DFT results

TaW2Mo2N5 (P-6m2)
functional: PBEsol
near-Fermi-level density of states (DOS, window half-width ≈ 0.4 eV): 0.499 states/eV per atom

rock-salt yttrium monophosphide (Fm-3m), La-for-Y substitution, substituted fraction x = 1/16
functional: r2SCAN
remark: doubtful: the k-mesh, or the interpolation on it, may be too coarse
near-Fermi-level density of states (DOS, window half-width ≈ 0.4 eV): 0.073 states/eV per atom

PtPd2NiSi4 (Pm), neutral Pd antisite on the Pt site (site 1 of 2), 32-atom supercell
functional: PBEsol
near-Fermi-level density of states (DOS, window half-width ≈ 0.4 eV): 0.280 states/eV per atom

WTaTe4 (P-6m2), neutral Te vacancy (next to 3 W), 24-atom cell
functional: rev-vdW-DF2
remark: doubtful
near-Fermi-level density of states (DOS, window half-width ≈ 0.4 eV): 0.528 states/eV per atom

CsCl-type MgPd (Pm-3m), neutral Pd-on-Mg antisite, 32-atom cell
functional: r2SCAN
near-Fermi-level density of states (DOS, window half-width ≈ 0.4 eV): 0.352 states/eV per atom

elemental silver (Ag), neutral N interstitial, 27-atom supercell
functional: PBEsol
remark: doubtful
near-Fermi-level density of states (DOS, window half-width ≈ 0.4 eV): 0.316 states/eV per atom

HfNbN2 (P-6m2)
functional: PBE
near-Fermi-level density of states (DOS, window half-width ≈ 0.4 eV): 0.358 states/eV per atom
Hill shear modulus: 163.7 GPa
polycrystalline Young's modulus (Hill): 412.6 GPa
elastic constant C11: 530.9 GPa
elastic constant C12: 177.4 GPa
elastic constant C13: 145.6 GPa

ruthenium sesquioxide (Ru2O3) (C2/c)
functional: revPBE
near-Fermi-level density of states (DOS, window half-width ≈ 0.4 eV): 0.496 states/eV per atom

α-zirconium monosilicide, Nb-for-Zr substitution, 6.25% Nb doping, -0.75% biaxial strain in the (010) plane
functional: PBEsol
near-Fermi-level density of states (DOS, window half-width ≈ 0.4 eV): 0.326 states/eV per atom

InGa2SbAs2 (P3m1)
functional: PBEsol
near-Fermi-level density of states (DOS, window half-width ≈ 0.4 eV): 0.042 states/eV per atom

MgCu2 (Fd-3m), neutral Cu vacancy, 24-atom cell
functional: r2SCAN
near-Fermi-level density of states (DOS, window half-width ≈ 0.4 eV): 0.346 states/eV per atom

LuNbSe4 (P-6m2), Mo-for-Nb substitution, (0001)-oriented, in-plane biaxial strain of -1%, 1 of 4 sites doped
functional: PBE
remark: doubtful
near-Fermi-level density of states (DOS, window half-width ≈ 0.4 eV): 0.726 states/eV per atom

HfTa3Se8 (Pmmm)
functional: PBE
near-Fermi-level density of states (DOS, window half-width ≈ 0.4 eV): 0.479 states/eV per atom

Ta5NbC6 (P2/m), P substituting for C (site 3 of 4), 16.7% P
functional: optB86b-vdW
near-Fermi-level density of states (DOS, window half-width ≈ 0.4 eV): 0.396 states/eV per atom

C15 ZrV2 (Fd-3m), Ta-for-vanadium substitution, substituted fraction x = 1/16
functional: PBE
remark: doubtful
near-Fermi-level density of states (DOS, window half-width ≈ 0.4 eV): 1.798 states/eV per atom

AgInTe2 (R-3m)
functional: r2SCAN
near-Fermi-level density of states (DOS, window half-width ≈ 0.4 eV): 0.427 states/eV per atom

WMoSi4 (C2/m), Fe substituting for Mo, 25% Fe
functional: revPBE
near-Fermi-level density of states (DOS, window half-width ≈ 0.4 eV): 0.153 states/eV per atom
spin polarisation near the Fermi level: 8.12 %
total spin magnetic moment of the cell: 1.485 μ_B
maximum local spin moment: 1.373 μ_B

WVS4 (C2/m)
functional: PBE+rVV10L
near-Fermi-level density of states (DOS, window half-width ≈ 0.4 eV): 0.446 states/eV per atom

Na2MnCoAs2 (P-4m2), neutral Na self-interstitial, 24-atom supercell
functional: PBE
remark: doubtful
near-Fermi-level density of states (DOS, window half-width ≈ 0.4 eV): 0.570 states/eV per atom
spin polarisation near the Fermi level: 26.38 %
total spin magnetic moment of the cell: 8.522 μ_B
maximum local spin moment: 2.998 μ_B

Ga2NAs (P3m1), neutral N monovacancy, 36-atom supercell
functional: PBEsol
remark: doubtful: a label or description may not fit the structure that was computed
near-Fermi-level density of states (DOS, window half-width ≈ 0.4 eV): 0.163 states/eV per atom

B20 nickel monosilicide
functional: LDA
near-Fermi-level density of states (DOS, window half-width ≈ 0.4 eV): 0.350 states/eV per atom

Ir5CoAl6 (Cmmm)
functional: r2SCAN
near-Fermi-level density of states (DOS, window half-width ≈ 0.4 eV): 0.195 states/eV per atom
spin polarisation near the Fermi level: 35.75 %
maximum local spin moment: 1.164 μ_B

HfZrN2 (P-3m1), neutral N monovacancy (next to 3 Hf and 3 Zr), 32-atom supercell
functional: vdW-DF-C09
near-Fermi-level density of states (DOS, window half-width ≈ 0.4 eV): 0.307 states/eV per atom

TaNbCo6 (P4/mmm), Zr-for-Ta substitution, substituted fraction x = 1/4
functional: PBE
near-Fermi-level density of states (DOS, window half-width ≈ 0.4 eV): 1.141 states/eV per atom

TaSnSe4 (P-3m1), neutral Se monovacancy (next to 3 Ta), 24-atom supercell
functional: LDA
near-Fermi-level density of states (DOS, window half-width ≈ 0.4 eV): 0.289 states/eV per atom

HfZr3CN3 (Pmmm), W substituting for Hf, 1 in 4
functional: r2SCAN
near-Fermi-level density of states (DOS, window half-width ≈ 0.4 eV): 0.267 states/eV per atom

TaMoN2 (P-3m1), neutral N vacancy (site 2 of 2), 32-atom cell
functional: PBE
near-Fermi-level density of states (DOS, window half-width ≈ 0.4 eV): 0.437 states/eV per atom

NbMoAs4 (P1)
functional: LDA
near-Fermi-level density of states (DOS, window half-width ≈ 0.4 eV): 0.409 states/eV per atom

Hf2Ti4C3N3 (Cm)
functional: LDA
near-Fermi-level density of states (DOS, window half-width ≈ 0.4 eV): 0.310 states/eV per atom

CoCuGe2 (Pmn21), Pd-for-Co substitution, Pd doping level: 12.5%
functional: PBEsol
near-Fermi-level density of states (DOS, window half-width ≈ 0.4 eV): 0.423 states/eV per atom

Sc6CdIn (P-6m2), Al-for-In substitution, substituted fraction x = 1/6
functional: PBEsol
remark: doubtful
near-Fermi-level density of states (DOS, window half-width ≈ 0.4 eV): 1.340 states/eV per atom

Ta3CN2 (P-6m2), neutral H interstitial, 24-atom supercell
functional: PBE
near-Fermi-level density of states (DOS, window half-width ≈ 0.4 eV): 0.331 states/eV per atom